Simulation summary

Formula  System  Method  Cu-O distance (reacting bond in the first reactant) [Å]  Cu-O Mayer bond order (reacting bond in the first reactant)  Hirshfeld charge on the Cu in the first reactant [e]  Si-H distance (reacting bond in the second reactant) [Å]  Si-H Mayer bond order (reacting bond in the second reactant)  Hirshfeld charge on the Si in the second reactant [e]
gas-phase ligand exchange Cu(dmap)2 + SiH2Cl2 → CuH(dmap) + SiHCl2OCH(CH2N(CH3)2)(CH3)  dmap: 1-dimethylamino-2-propoxide  ωB97X-D3(BJ)  1.88  1.17  0.57  1.47  0.94  0.35